| compound | symmetry | theory | net magnetization [Bohr magnetons per atom] |
|---|---|---|---|
| Co4NiSi5 | P4/m, #83 | AM05 | 0.03 |
| Fe5PtPdNi | Imma, #74 | DFT-PBEsol | 1.83 |